First-principles data

compound	space group	functional	remark	result
K₅YbMo₄O₁₆	#15	r2SCAN	-	absolute difference between majority- and minority-spin VBM energies 0.24 eV; width of the fully spin-polarized energy window above the CBM 3.14 eV
KTlZnF₄	#107	r2SCAN	-	electron effective mass in the ab plane 0.45 mₑ; electron effective mass me* along the c direction 48 mₑ
CaLaAl2Si2	P-3m1	r2SCAN	-	occupation n_3p per Si atom 3.3; band center ε_3p − EF of occupied Si states -3.14 eV
Mn₃SnO₈	#166	r²SCAN+U	-	magnetic moment per atom 0.00 μ_B/atom
Ta₅W₁₁	#6	r2SCAN	-	formation enthalpy -0.09 eV/atom
BaCaNb₄O₁₂	#123	r²SCAN with spin–orbit coupling	-	SOC-corrected r2SCAN band gap 1.86 eV
C₅H₁₀ErNO₈	#4	r²SCAN+rVV10	-	conduction-band effective mass 7.80 mₑ
Mg5Ga	P-6m2	r2SCAN	-	unscreened free-carrier plasma energy ħω_p 6.81 eV; minimum principal-axis bare plasma energy ħω_p,min 6.74 eV; ħω of the lowest plasmon 11.59 eV; plasmonic figure of merit −ε′/ε″ at 633 nm 2.5; opaque-surface solar absorptance α_sol 12 %; T_vis of a 10 nm film 20 %
V2(HPO4)3(PO4)	P1	r²SCAN+U	-	hole effective mass along a direction 7° from [11̄1] 6.1 mₑ; hole effective mass mh* at 28° from [100] 14 mₑ; hole effective mass along a direction 12° from [111] 40 mₑ
Cu₆SnWS₈	#115	r2SCAN	-	band center ε_5d − EF of occupied W states -3.92 eV; occupation n_3p per S atom 4.8; band center ε_3p − EF of occupied S states -4.26 eV
TaPd2Zn	P4/mmm	r2SCAN	-	bulk modulus 189 GPa
Rb₂MnSe₂S	#2	r2SCAN	With all its spins parallel, the crystal lies 31 meV per spin above this order in r2SCAN+rVV10, which is far less than in the model. So its spins don't follow the model, and none of these values can be relied on	Néel temperature 48 K; molecular-field ordering temperature 525 K; Curie–Weiss θ -409 K; energy width of the spin-wave spectrum 58 meV; maximum magnon propagation speed 34 km/s
Ca₂Ni₄GaAs₃	#115	r2SCAN	-	unscreened free-carrier plasma energy ħω_p 4.51 eV; minimum principal-axis bare plasma energy ħω_p,min 4.14 eV; ħω of the lowest plasmon 15.93 eV; plasmonic figure of merit −ε′/ε″ at 633 nm 0.25; opaque-surface solar absorptance α_sol 42 %; T_vis of a 10 nm film 41 %
MoCo₃Ni₁₂	#123	r2SCAN	-	average volume per atom 10.9 Å^3/atom
K₂LiCuH₄	#70	HSE06	-	computed direct gap Eg^dir 3.13 eV; computed Eg (with SOC) 3.12 eV
C₁₄H₁₄ClN₃O	#2	r²SCAN+rVV10	-	effective mass mn* for electrons 19° away from [011] 7.4 mₑ; conduction-band effective mass 20° off the ac-plane normal 12 mₑ; effective mass of electrons at an angle of 14° to the normal of the (100) plane 40 mₑ